Calculated properties

According to PET-OMat-S (machine-learned potential), Ta2Hf3C5 (space group Immm) has a shear modulus (Hill average) of 185.7 GPa and a Young's modulus (Hill average) of 450.2 GPa. According to SevenNet-0 (machine-learned potential), Na4GeO3 (space group Cc) has a shear modulus (Hill average) of 18.55 GPa, a Young's modulus (Hill average) of 46.78 GPa, a highest zone-centre vibration of the computed cell of 601.7 cm⁻¹, a Poisson's ratio (Hill average) of 0.261, a longitudinal speed of sound in a polycrystal of 4.504 km/s and a transverse speed of sound in a polycrystal of 2.562 km/s. According to PET-OMat-S (machine-learned potential), Fe2Cr3 (space group C2/m) has a shear modulus (Hill average) of 96.48 GPa, a Young's modulus (Hill average) of 240.2 GPa, a Poisson's ratio (Hill average) of 0.245, a longitudinal speed of sound in a polycrystal of 6.051 km/s, a transverse speed of sound in a polycrystal of 3.518 km/s and an elastic Debye temperature of 516.3 K. At the DFT (PBEsol) level, SrBaNF (space group R3m) shows a shear modulus (Hill average) of 23.60 GPa, a Young's modulus (Hill average) of 61.99 GPa, an elastic constant C11 of 109.3 GPa, an elastic constant C12 of 36.88 GPa and an elastic constant C13 of 34.15 GPa. At the SevenNet-0+D3(BJ) (machine-learned potential) level, ScIn2Al2N5 (space group R3m) shows a shear modulus (Hill average) of 59.83 GPa, a Young's modulus (Hill average) of 159.8 GPa, an elastic constant C11 of 257.0 GPa, an elastic constant C12 of 112.8 GPa, an elastic constant C13 of 101.2 GPa and an elastic constant C33 of 319.6 GPa. According to PET-OMAD-S (machine-learned potential), RhRu3 (space group Pm-3m) has a shear modulus (Hill average) of 209.6 GPa, a Young's modulus (Hill average) of 513.0 GPa, a highest zone-centre vibration of the computed cell of 183.2 cm⁻¹, an energy of mixing from Ru and Rh in the Fm-3m structure of 8.700 meV/atom, a Poisson's ratio (Hill average) of 0.224 and a longitudinal speed of sound in a polycrystal of 6.837 km/s. At the MACE-MPA-0 (machine-learned potential) level, B6P4SbAs (space group C222) shows a shear modulus (Hill average) of 71.76 GPa, a Young's modulus (Hill average) of 187.0 GPa, a highest zone-centre vibration of the computed cell of 550.4 cm⁻¹, an energy of mixing from B3P2As and B3P2Sb in the I-4m2 structure of 23.76 meV/atom, a Poisson's ratio (Hill average) of 0.303 and a Vickers hardness (empirical estimate) of 10.84 GPa. According to PET-OMat-S (machine-learned potential), WVTaN3 (space group P-6) has a shear modulus (Hill average) of 128.6 GPa, a Young's modulus (Hill average) of 336.6 GPa, an elastic constant C11 of 441.9 GPa, an elastic constant C12 of 247.3 GPa, an elastic constant C13 of 166.1 GPa and an elastic constant C33 of 599.4 GPa. At the DFT (PBE) level, Zr2PbBaO6 (space group Pmm2) shows a shear modulus (Hill average) of 64.42 GPa, a Young's modulus (Hill average) of 165.4 GPa and a Poisson's ratio (Hill average) of 0.284. According to SevenNet-0 (machine-learned potential), Ca8BiSb3O2 (space group Amm2) has a shear modulus (Hill average) of 22.19 GPa, a Young's modulus (Hill average) of 57.08 GPa, a highest zone-centre vibration of the computed cell of 334.6 cm⁻¹, an energy of mixing from Ca4Sb2O and Ca4Bi2O in the I4/mmm structure of 1.610 meV/atom, a Poisson's ratio (Hill average) of 0.286 and a longitudinal speed of sound in a polycrystal of 4.209 km/s. According to PET-MAD-S 1.6 (machine-learned potential), WZ gallium arsenide has a shear modulus (Hill average) of 40.30 GPa, a Young's modulus (Hill average) of 99.80 GPa, an elastic constant C11 of 122.6 GPa, an elastic constant C12 of 41.02 GPa, an elastic constant C13 of 25.58 GPa and an elastic constant C33 of 142.4 GPa. In experiments on GaAs (F-43m), the Young's modulus is 116 GPa. In experiments on GaAs (zincblende, F-43m), the shear modulus is 48.8 GPa (isotropic polycrystal average). At the CHGNet 0.3.0 (machine-learned potential) level, PtCoOSe (space group R3m) shows a shear modulus (Hill average) of 14.22 GPa, a Young's modulus (Hill average) of 40.73 GPa, an elastic constant C11 of 94.95 GPa, an elastic constant C12 of 76.82 GPa, an elastic constant C13 of 97.53 GPa and an elastic constant C33 of 295.6 GPa. According to PET-OMat-S (machine-learned potential), MoHfN2 (space group P-6) has a shear modulus (Hill average) of 134.5 GPa, a Young's modulus (Hill average) of 346.7 GPa, an elastic constant C11 of 430.5 GPa, an elastic constant C12 of 221.3 GPa, an elastic constant C13 of 155.7 GPa and an elastic constant C33 of 541.7 GPa. According to MACE-MPA-0 (machine-learned potential), LiPdAgIn (space group F-43m) has a shear modulus (Hill average) of 18.86 GPa, a Young's modulus (Hill average) of 52.33 GPa, an elastic constant C11 of 81.17 GPa, an elastic constant C12 of 75.43 GPa, an elastic constant C44 of 49.95 GPa and a Poisson's ratio (Hill average) of 0.387. At the PET-OMAD-S+D3(BJ) (machine-learned potential) level, CdZn3Li4P4 (space group P-43m) shows a shear modulus (Hill average) of 52.33 GPa, a Young's modulus (Hill average) of 127.2 GPa, a highest zone-centre vibration of the computed cell of 441.8 cm⁻¹, an energy of mixing from LiZnP and LiCdP in the F-43m structure of 8.535 meV/atom, a Poisson's ratio (Hill average) of 0.215 and a longitudinal speed of sound in a polycrystal of 5.880 km/s. At the PET-OMAD-S (machine-learned potential) level, In3Al3Y2N8 (space group Cmm2) shows a shear modulus (Hill average) of 46.48 GPa, a Young's modulus (Hill average) of 126.0 GPa and a highest zone-centre vibration of the computed cell of 674.1 cm⁻¹.